At the PBE0-D3(BJ) level, gaseous Sn(NMe2)3(OiPr) shows a r(Sn-N) between the central atom and the ligand of 2.014 Å, a r(Sn-O) between the central atom and the ligand of 1.970 Å, an IAO atomic charge at the Sn centre of 1.54 e and a q_Bader(Sn), central atom of 2.24 e. At the harmonic transition-state theory on r²SCAN+rVV10//rev-vdW-DF2 level, the reaction CH3C(CH2)(CH3)N* → CH3C(CH2)CH3* + N* on Si-terminated tetragonal WSi2(112) (remark: the same calculation in rev-vdW-DF2 missed its lab check on barriers) shows a log10 of the forward rate constant in s⁻¹ at 200 °C of 6.3, a log10 of the forward rate constant in s⁻¹ at 300 °C of 7.7, a log10 of the forward rate constant in s⁻¹ at 400 °C of 8.6 and a log10 of the backward rate constant in site⁻¹ s⁻¹ at 300 °C and unit coverages of 7.9. According to PBEsol ΔSCF on HSE06 geometries, a Si atom (bonded to 1 H at 1.47 Å, 2 O at 1.62 to 1.76 Å and 1 Si at 2.31 Å; bonded to the added H; 0.2 Å into the Si from the interface) at interstitial H (charge +1; 0.5 Å into the amorphous SiO2 from the interface) in a stack of SiO2 on Si(001) (model 3) (remark: atoms' shifts narrowly missed their lab check; one small model of the interface; includes a wider rearrangement of the stack; the frozen core made Si's shifts 12% too large in test molecules) has a binding-energy shift of the Si 2p photoemission line from its mean position in the defect-free Si interior of 2.49 eV, a Si 2p core-level shift in the initial-state approximation, relative to the average for atoms inside the silicon in the absence of the defect of 1.48 eV and a final-state component of the Si 2p CLS (vs. defect-free Si interior average) of 1.01 eV. At the rev-vdW-DF2 level, CHNC/δ-Ni2Si(100) (Ni-terminated, axes b < a < c) (remark: this method missed its lab check) shows a ΔE_f (vs. CH4(g), NH3(g), H2(g)) of 4.00 eV.